Calculated properties

We ran r²SCAN on GaPt$_4$V$_5$ (No. 123) and found that its ħω_p is 3.22 eV, its √⟨v_F²⟩ is 3.12 ×10⁵ m/s, its λ × ρ$_0$ is 16.1 ×10⁻¹⁶ Ω m², its minimum plasma frequency is 1.95 eV, its max. plasma freq. is 3.69 eV and its ρ$_{0λ}$ along the best axis is 12.3 ×10⁻¹⁶ Ω m².

We ran r²SCAN on Cu$_2$Pa$_3$Si$_4$ (No. 12) and found that its net magnetic moment μ is 0.18 μ_B/atom.